Computed values

- Co1 Fe3 Ni1 [Fmm2, No. 42]: PET-OMat-S (machine-learned potential) Voigt–Reuss–Hill shear modulus 60.23 GPa, Young's modulus (Voigt–Reuss–Hill average) 161.6 GPa
- Co2 Pt1 Ru1 Si8 [P4/mmm, No. 123]: SevenNet-l3i5 (machine-learned potential) (remark: doubtful: it relaxed to a cell whose proportions differ from the given one's by over 8%) Voigt–Reuss–Hill shear modulus 33.26 GPa, Young's modulus (Voigt–Reuss–Hill average) 93.48 GPa, C11 201.4 GPa, C12 127.6 GPa, C13 157.3 GPa, C33 204.2 GPa
- Al5 As4 In1 P2 [Pmm2, No. 25]: PET-OMat-S (machine-learned potential) Voigt–Reuss–Hill shear modulus 38.91 GPa, Young's modulus (Voigt–Reuss–Hill average) 98.06 GPa, ν_VRH 0.260, calculated Vickers hardness (empirical relation) 5.876 GPa, vL (polycrystal) 5.771 km/s, isotropic aggregate VS 3.287 km/s
- Ga1 Ge1 H1 Pb1 [P3m1, No. 156]: MACE-MPA-0 (machine-learned potential) (remark: doubtful: it relaxed to a cell whose proportions differ from the given one's by over 8%) Voigt–Reuss–Hill shear modulus 10.84 GPa, Young's modulus (Voigt–Reuss–Hill average) 28.53 GPa, C11 76.01 GPa, C12 34.26 GPa, C13 26.71 GPa, C33 17.65 GPa
- C1 Ge3 Si2 [Cm, No. 8]: PET-OMAD-S (machine-learned potential) Voigt–Reuss–Hill shear modulus 44.55 GPa, Young's modulus (Voigt–Reuss–Hill average) 112.4 GPa, ν_VRH 0.261, calculated Vickers hardness (empirical relation) 6.727 GPa, vL (polycrystal) 5.730 km/s, isotropic aggregate VS 3.257 km/s
- vacancy-ordered double perovskite Cs2SnCl6 [Fm-3m]: r2SCAN+SOC Voigt–Reuss–Hill shear modulus 6.50 GPa, Young's modulus (Voigt–Reuss–Hill average) 16.45 GPa, C11 18.18 GPa, C12 8.47 GPa, C44 7.89 GPa
- Co2 Mn1 Pd5 [Pm, No. 6]: MACE-MPA-0 (machine-learned potential) Voigt–Reuss–Hill shear modulus 57.57 GPa, Young's modulus (Voigt–Reuss–Hill average) 153.5 GPa
- Ca2 O6 Sn1 Ti1 [Pmm2, No. 25]: rigid-ion Morse (force field) (remark: doubtful) Voigt–Reuss–Hill shear modulus 99.31 GPa, Young's modulus (Voigt–Reuss–Hill average) 248.6 GPa, ν_VRH 0.251, vL (polycrystal) 8.003 km/s, isotropic aggregate VS 4.612 km/s, elastic Debye temperature θD 662.5 K
- Hf1 Mo8 Ti2 Zr1 [P3m1, No. 156]: PET-OMat-S (machine-learned potential) Voigt–Reuss–Hill shear modulus 55.43 GPa, Young's modulus (Voigt–Reuss–Hill average) 151.4 GPa, C11 274.6 GPa, C12 157.4 GPa, C13 141.5 GPa, C33 265.4 GPa
- scandium monocarbide (ScC) [Fm3̄m, No. 225], on the lattice of NbC: PET-MAD-S 1.6 (machine-learned potential) Voigt–Reuss–Hill shear modulus 88.88 GPa, Young's modulus (Voigt–Reuss–Hill average) 235.7 GPa, C11 466.8 GPa, C12 105.5 GPa, C44 52.90 GPa, ν_VRH 0.326
- Ga1 In1 O3 [R3, No. 146]: PBEsol Voigt–Reuss–Hill shear modulus 71.43 GPa, Young's modulus (Voigt–Reuss–Hill average) 185.3 GPa, C11 318.2 GPa, C12 135.8 GPa, C13 75.81 GPa
- Pd1 Pt1 Te2 [P3̄m1, No. 164]: PET-OMat-S (machine-learned potential) Voigt–Reuss–Hill shear modulus 18.56 GPa, Young's modulus (Voigt–Reuss–Hill average) 52.33 GPa, C11 130.7 GPa, C12 93.09 GPa, C13 74.05 GPa, C33 130.8 GPa
- Si5Ge3 [P-43m]: r²SCAN Voigt–Reuss–Hill shear modulus 65.01 GPa, Young's modulus (Voigt–Reuss–Hill average) 156.4 GPa, C11 153.7 GPa, C12 54.61 GPa, C44 78.01 GPa
- Ga1 In1 Sb2 [P3m1, No. 156]: PBE+D4 (remark: doubtful) Voigt–Reuss–Hill shear modulus 23.19 GPa, Young's modulus (Voigt–Reuss–Hill average) 59.53 GPa, C11 78.16 GPa, C12 31.94 GPa, C13 23.59 GPa, C33 98.92 GPa
- Al2 As1 P1 [R3m, No. 160]: PET-OMAD-S+D3(BJ) (machine-learned potential) Voigt–Reuss–Hill shear modulus 38.53 GPa, Young's modulus (Voigt–Reuss–Hill average) 99.57 GPa, C11 140.2 GPa, C12 54.42 GPa, C13 45.39 GPa, C33 147.4 GPa
- Hf1 Mn2 O6 Ti1 [R3, No. 146]: SevenNet-l3i5 (machine-learned potential) Voigt–Reuss–Hill shear modulus 64.14 GPa, Young's modulus (Voigt–Reuss–Hill average) 170.3 GPa, C11 276.8 GPa, C12 142.9 GPa, C13 112.6 GPa, C33 213.3 GPa